Calculated properties

formula & system & theory & remark & adsorption energy E_ads (negative = exothermic) [eV] \\
\hline
B₂H₆ adsorbed on α-quartz SiO₂(0001) with 9.7 × 10¹⁴ geminal silanols per cm² & coverage 0.70 per nm², intact & HSE06-D3//r2SCAN+rVV10 & the same calculation in r2SCAN+rVV10 missed its lab check & -0.24 \\
MoF₆ adsorption on chlorinated monoclinic HfO₂(1̄11) bearing 2.3 μ1-Cl and 6.9 μ2-Cl per nm² & coverage 0.76 per nm², intact & ωB97M-V//r2SCAN+rVV10 & not checked against measurements & -0.33 \\